First-principles data

GGA-PBE run on Y2Sc3AlN6 (space group C2/m), (010) surface, 4.9 Å film finished: surface energy γ = 2.5 J m-2
PET-OMat-S+D3(BJ) (machine-learned potential) run on CuPt-ordered InGaAs₂(11-20) slab (space group R3m, rhombohedral), thickness t = 4.2 Å finished: surface energy γ = 0.6 J m-2
PET-MAD-S 1.6 (machine-learned potential) run on HfSnS₄(110) slab (space group Imma, orthorhombic), thickness t = 7.7 Å finished: surface energy γ = 0.5 J m-2
PET-OMat-S (machine-learned potential) run on zinc-blende GaP (space group F-43m), (110) surface, 13.5 Å film finished: surface energy γ = 0.7 J m-2 [experimental value: surface energy = 1.9 J/m² (zinc-blende, (110) face)]
PET-OMat-S (machine-learned potential) run on Nb2AsP (space group Cm), (010) surface, 8.5 Å film finished: surface energy γ = 2.4 J m-2
MEAM (force field) run on α-Ti (space group P63/mmc), (10-10) surface, 10.1 Å film finished: surface energy γ = 2.3 J m-2 [experimental value: Ti (P63/mmc): mean surface energy = 1.7 J/m²]
SevenNet-l3i5 (machine-learned potential) run on CoNiSi₄(10-10) slab (space group R-3m, rhombohedral), thickness t = 4.4 Å finished: surface energy γ = 1.6 J m-2
GGA-PBEsol run on L11 NiCu(10-10) slab (space group R-3m, rhombohedral), thickness t = 4.3 Å finished: surface energy γ = 2.3 J m-2